low-pressure magnesium boronitride by AFQMC on cohesion (with the RPA's size correction) => cohesive energy by AFQMC 4.59 eV per atom, share of the cohesive energy that comes from correlation 35 %
cubic cobalt gallium germanide Co4Ga3Ge (Im-3m) by r2SCAN => shear modulus 85 GPa, Young's modulus 221 GPa